GGA-PBEsol run on triclinic Hg2CdZn2Se2Te3 (P1), Cm ordering, 46% unlike pairs finished: ΔE relative to the Cm ordered structure (54% unlike pairs) = 1.037 meV per atom
TM run on triclinic GaSc2YN4 (P1), Cm ordering, 46% unlike pairs (remark: doubtful: it includes the strain energy of another functional's geometry) finished: ΔE relative to the Cm ordered structure (54% unlike pairs) = 19.36 meV per atom